The reaction Mo(CO)6 → Mo(CO)5* + CO* at a full inhibitor layer of methanethiol (bound by MeSH → CH3S* + ½ H2; 6.2 per nm²) on bare (100) face of TiN (lateral cell area 1.78 nm², under 10 Pa of gas) was studied in transition-state theory on r2SCAN+rVV10 (remark: not checked against measurements; from a constrained structure, not a true saddle; the final products' energy is unknown; with estimated vibrations), where its log10 of the net turnover frequency in s⁻¹ at 150 °C, neglecting competing reactions equals -34.5, its log10 of the net turnover frequency in s⁻¹ at 250 °C, neglecting competing reactions equals -28.3 and its log10 of the net turnover frequency in s⁻¹ at 350 °C, neglecting competing reactions equals -24.1.
Within transition-state theory on optB88-vdW//r2SCAN+rVV10, the reaction O-H* + Hf(OtBu)4 → O-Hf(OtBu)3* + tBuOH (Hf(OtBu)4 = tetrakis(tert-butoxo)hafnium) on amorphous InGaZnO4 surface bearing 6.9 OH groups per nm² (lateral cell area 2.33 nm², under 10 Pa of gas) (remark: r2SCAN+rVV10 missed its lab check on sticking probabilities; includes a rearrangement of the surface; one patch of a glass that a learned potential made; the adsorbed molecule has a nearly broken bond; the slab has a lower form) is found to have a log10 of the net turnover frequency in s⁻¹ at 150 °C, neglecting competing reactions of 4.1, a log10 of the net turnover frequency in s⁻¹ at 250 °C, neglecting competing reactions of 4.0, a log10 of the net turnover frequency in s⁻¹ at 350 °C, neglecting competing reactions of 4.0 and a log10 of the net turnover frequency in s⁻¹ at 450 °C, neglecting competing reactions of 4.0.
Within transition-state theory on rev-vdW-DF2//r2SCAN+rVV10, the reaction O-H* + HfCl4 → O-HfCl3* + HCl at a full inhibitor layer of butylamine (bound by BuNH2 + OH* → C4H10N* + H2O; 4.2 per nm²) on amorphous HfO2 surface bearing 6.7 OH groups per nm² (lateral cell area 1.19 nm², under 10 Pa of gas) (remark: not checked against measurements; from a constrained structure, not a true saddle; one patch of a glass that a learned potential made; the top may be a constrained point on the way into the layer; with estimated vibrations) is found to have a log10 of the net turnover frequency in s⁻¹ at 150 °C, neglecting competing reactions of -0.9, a log10 of the net turnover frequency in s⁻¹ at 250 °C, neglecting competing reactions of -0.9 and a log10 of the net turnover frequency in s⁻¹ at 350 °C, neglecting competing reactions of -0.8.
Within transition-state theory on optB88-vdW//r2SCAN+rVV10, the reaction Hf(OiPr)4 → C12H27HfO4* + H* (by C-H scission; Hf(OiPr)4 = tetraisopropoxohafnium) at a full inhibitor layer of butanethiol (bound by BuSH → C4H9S* + ½ H2; 6.1 per nm²) on pristine Cu(111) (lateral cell area 1.48 nm², under 10 Pa of gas) (remark: not checked against measurements; a surface atom is drawn up, over an unknown barrier; from a constrained structure, not a true saddle; the final products' energy is unknown; with estimated vibrations) is found to have a log10 of the net turnover frequency in s⁻¹ at 150 °C, neglecting competing reactions of -31.1, a log10 of the net turnover frequency in s⁻¹ at 250 °C, neglecting competing reactions of -25.9 and a log10 of the net turnover frequency in s⁻¹ at 350 °C, neglecting competing reactions of -22.3.
Within transition-state theory on rev-vdW-DF2//r2SCAN+rVV10, the reaction [C8H17O3P]H* + MoCl5 → [C8H17O3P]MoCl4* + HCl at a full inhibitor layer of octylphosphonic acid (bound by OctPO3H2 + OH* → PC8H18O3* + H2O; 4.1 per nm²) on amorphous SiO2 surface bearing 4.1 OH groups per nm² (lateral cell area 1.45 nm², under 10 Pa of gas) (remark: not checked against measurements; a higher saddle may lie on the way; no saddle was found; one patch of a glass that a learned potential made; the products lie above the transition state; the slab has a lower form; with estimated vibrations) is found to have a log10 of the net turnover frequency in s⁻¹ at 250 °C, neglecting competing reactions of -11.7, a log10 of the net turnover frequency in s⁻¹ at 400 °C, neglecting competing reactions of -9.1 and a log10 of the net turnover frequency in s⁻¹ at 550 °C, neglecting competing reactions of -7.5.
Within transition-state theory on optB88-vdW//r2SCAN+rVV10, the reaction Mo(CO)6 → Mo(CO)5* + CO* on (110) face of tungsten with a half monolayer of atomic oxygen adsorbed in threefold hollow positions (2×1 periodicity) (lateral cell area 1.13 nm², under 10 Pa of gas) (remark: r2SCAN+rVV10 missed its lab check on sticking probabilities; a bond of the adsorbed molecule is much longer than in the gas; the product can fall back, so it assumes a further step that takes 1 s) is found to have a log10 of the net turnover frequency in s⁻¹ at 150 °C, neglecting competing reactions of -3.1, a log10 of the net turnover frequency in s⁻¹ at 250 °C, neglecting competing reactions of -5.3, a log10 of the net turnover frequency in s⁻¹ at 350 °C, neglecting competing reactions of -6.8 and a log10 of the net turnover frequency in s⁻¹ at 450 °C, neglecting competing reactions of -7.8.
Within transition-state theory on rev-vdW-DF2//r2SCAN+rVV10, the reaction C6H5S* + H2O → PhSH + OH* at a full inhibitor layer of benzenethiol (bound by PhSH → C6H5S* + ½ H2; 1.9 per nm²) on bare Ru(0001) (1.57 nm² cell, gas at 10 Pa) (remark: r2SCAN+rVV10 missed its lab check on layers' densities and losses; the loss may only thin the layer) is found to have a log10 of the net turnover frequency in s⁻¹ at 150 °C, neglecting competing reactions of -34.3, a log10 of the net turnover frequency in s⁻¹ at 250 °C, neglecting competing reactions of -26.2, a log10 of the net turnover frequency in s⁻¹ at 350 °C, neglecting competing reactions of -20.8 and a log10 of the net turnover frequency in s⁻¹ at 450 °C, neglecting competing reactions of -16.9.
Within transition-state theory on optB88-vdW//r2SCAN+rVV10, the reaction [C4H9S]* + Ru(tmm)(CO)3 → [C4H9S]Ru(tmm)(CO)2* + CO (Ru(tmm)(CO)3 = tricarbonyl(trimethylenemethane)ruthenium) at a full inhibitor layer of butanethiol (bound by BuSH + NH2* → C4H9S* + NH3; 3.4 per nm²) on NH2/H-terminated Si(100)-(2×1) (one of each per dimer, all NH2 on the same side of the dimer row) (lateral cell area 1.18 nm², under 10 Pa of gas) (remark: not checked against measurements; a spectator ligand has slipped on or left its metal; an unconfirmed saddle; with estimated vibrations) is found to have a log10 of the net turnover frequency in s⁻¹ at 150 °C, neglecting competing reactions of -16.6, a log10 of the net turnover frequency in s⁻¹ at 250 °C, neglecting competing reactions of -13.5 and a log10 of the net turnover frequency in s⁻¹ at 350 °C, neglecting competing reactions of -11.3.
The reaction MoO2Cl2 → MoO2Cl* + Cl* on (110) face of molybdenum with a half monolayer of atomic oxygen adsorbed in threefold hollow positions (2×1 periodicity) (lateral cell area 1.12 nm², under 10 Pa of gas) was studied in transition-state theory on r2SCAN+rVV10 (remark: this method missed its lab check on sticking probabilities; a bond of the adsorbed molecule is much longer than in the gas; a lower path may exist; its electronic state is in doubt; other bonds change too; the path was followed in a higher electronic state; the product can fall back, so it assumes a further step that takes 1 s), where its log10 of the net turnover frequency in s⁻¹ at 150 °C, neglecting competing reactions equals 2.8, its log10 of the net turnover frequency in s⁻¹ at 250 °C, neglecting competing reactions equals 2.3, its log10 of the net turnover frequency in s⁻¹ at 350 °C, neglecting competing reactions equals 2.0 and its log10 of the net turnover frequency in s⁻¹ at 450 °C, neglecting competing reactions equals 1.7.
The reaction C6H9* + H2O → hexyne + OH* at a full inhibitor layer of 3-hexyne (bound by hexyne → C6H9* + H*; 2.6 per nm²) on bare C54-TiSi2(001) (1.57 nm² cell, gas at 10 Pa) was studied in transition-state theory on rev-vdW-DF2//r2SCAN+rVV10 (remark: r2SCAN+rVV10 missed its lab check on layers' densities and losses; the slab has a lower form; with estimated vibrations), where its log10 of the net turnover frequency in s⁻¹ at 150 °C, neglecting competing reactions equals -4.4, its log10 of the net turnover frequency in s⁻¹ at 250 °C, neglecting competing reactions equals -1.4, its log10 of the net turnover frequency in s⁻¹ at 350 °C, neglecting competing reactions equals -0.1 and its log10 of the net turnover frequency in s⁻¹ at 450 °C, neglecting competing reactions equals 0.2.
Within transition-state theory on optB88-vdW//r2SCAN+rVV10, the reaction Ru(EtCp)2 → Ru(EtCp)* + EtCp* (opening one of the surface's Si-N bonds; Ru(EtCp)2 = bis(ethylcyclopentadienyl)ruthenium) on amorphous Si3N4 with 4.3 F and 4.3 NH per nm² (1.16 nm² cell, gas at 10 Pa) (remark: r2SCAN+rVV10 missed its lab check on sticking probabilities; crowded by its periodic images; its edge-sharing tetrahedra may be unusually reactive; one patch of a glass that a learned potential made; the product can fall back, so it assumes a further step that takes 1 s; the slab has a lower form; with estimated vibrations) is found to have a log10 of the net turnover frequency in s⁻¹ at 150 °C, neglecting competing reactions of -29.8, a log10 of the net turnover frequency in s⁻¹ at 250 °C, neglecting competing reactions of -26.7, a log10 of the net turnover frequency in s⁻¹ at 350 °C, neglecting competing reactions of -24.6 and a log10 of the net turnover frequency in s⁻¹ at 450 °C, neglecting competing reactions of -23.1.
Within transition-state theory on HSE06-D3(BJ)//r2SCAN+rVV10, the reaction Ru(tmm)(CO)3 → Ru(tmm)(CO)2* + CO (Ru(tmm)(CO)3 = tricarbonyl(trimethylenemethane)ruthenium) at a full inhibitor layer of (dimethylamino)trimethylsilane (bound by SiMe3(NMe2) + H* → SiC3H9* + C2H7N; 2.3 per nm²) on rutile SnO2(110) terminated by 4.7 terminal and 4.7 bridging OH groups per nm² (lateral cell area 1.29 nm², under 10 Pa of gas) (remark: not checked against measurements; from a constrained structure, not a true saddle; its electronic state is in doubt; sensitive to the slab's thickness; the final products' energy is unknown; with estimated vibrations) is found to have a log10 of the net turnover frequency in s⁻¹ at 150 °C, neglecting competing reactions of -55.1, a log10 of the net turnover frequency in s⁻¹ at 250 °C, neglecting competing reactions of -44.5 and a log10 of the net turnover frequency in s⁻¹ at 350 °C, neglecting competing reactions of -37.3.